DFT results

monoclinic gallium orthovanadate (GaVO4) in C2/m, no. 12 | r2SCAN | modulus of rigidity (G): 51 GPa | elastic modulus: 139 GPa
Na5Mg10In4GaTe20 in P21, (102) surface | r2SCAN+rVV10 | ionisation energy: 5.46 eV
cubic ordered AuGa0.5Al1.5(221) slab in Pn-3m, no. 224 | r2SCAN | specific surface energy: 1.19 J m-2
Zn3SnPN5 in P21 | r2SCAN+rVV10 | enthalpy of formation: -0.42 eV per atom
rhombohedral TlFe(BO3)2 in R-3, no. 148 | HSE06 (on a learned potential's structures, which DFT didn't relax again where its forces were small, with any size correction from that potential's own relaxations, and in HSE06's lattice) | lowest barrier to long-range interstitial Cu migration with the HSE06 hybrid functional: 0.43 eV
rhombohedral ordered HgTe0.5Se0.5 in R3m, no. 160 | r2SCAN+rVV10 | particle elongation (Gibbs–Wulff construction): 1.09 | Wulff shape flatness: 1 | surface area fraction of the dominant form on the equilibrium crystal shape: 51 % | average surface energy of the equilibrium crystal shape: 0.26 J m-2 | energy of formation for a particle 5 nanometres in size: -0.112 eV per atom | particle sphericity from the Wulff construction: 0.92
trigonal Ti4Sn2C3(0001) slab in P-3m1, no. 164 | r2SCAN | electron work function: 5.00 eV
triclinic ordered Ba0.25Sr0.75BeF4 in P1, no. 1 | r2SCAN | theoretical density: 3.89 g/cm3 | energy relative to competing phases: 10 meV/atom | cohesive energy (E_coh): 5.45 eV per atom
Sc6GeS5 in C2/m | r2SCAN | modulus of rigidity (G): 62 GPa | elastic modulus: 154 GPa
GaP4N7 in C2/c | r2SCAN+rVV10 | theoretical density: 3.52 g/cm3 | energy relative to competing phases: 66 meV/atom | cohesive energy (E_coh): 4.65 eV per atom
Dy2Pt6Ga in C2/m | r2SCAN | enthalpy of formation: -1.09 eV per atom
NaPbNi2Te2 in P63/mmc | r2SCAN | net magnetic moment μ: 0.00 μB per atom